First-principles data

ordered In0.75Al0.25N (space group R3m) by HISS => volume per atom 14 Å^3/atom
ordered Sn0.5Ge0.3Si0.2 (space group Cm) by HSE06 hybrid DFT => electron effective mass 0.02 mₑ
SnCu2Au (space group I-4m2) by HSE06 hybrid DFT => theoretical band gap 0.0 eV
CoFeB2 (space group Imm2), in the FeRuB2 lattice by HISS => net magnetization 0.8 μB/atom